DFT results

zinc-blende beryllium sulfide | DFT (r2SCAN) | hole Fröhlich coupling constant: 0.70 | electron Fröhlich coupling constant: 0.49